MnPt₂Zn₈(0 1 0) slab in No. 71, film 3.5 angstroms in thickness | r2SCAN+rVV10 (remark: not the ground state) | total magnetic moment per atom 0.41 μB/atom
MoPtTi₂ in No. 123 | PET-OMAD-S (machine-learned potential) | volume per atom 15.2 Å³ per atom
N₈Sc₇Y in No. 225, neutral yttrium-on-scandium antisite (Y(Sc)) (site 1 of 2), supercell of 32 atoms | hybrid DFT (HSE06) | calculated widest band gap in the vicinity of the Fermi level 0.871 eV | calculated HOMO-LUMO energy gap ΔE_HL 0.871 eV
Ca3Co4Ga2 in C2/m, (110) surface, 7.6 Å film | DFT (PBEsol) | mean density of states in a window of roughly ±0.2 eV centred on E_F 0.890 states/eV per atom | spin polarization near the Fermi level -28.71 % | highest spin moment of any atom 1.065 μ_B